DFT results

gas-phase dissociation AlCl2(OEt)⁺ → AlCl2 + OEt⁺ (rearranged) by ωB97M-V//ωB97X-D3(BJ) (remark: not checked against measurements) -> fragmentation energy at 0 K 1.12 eV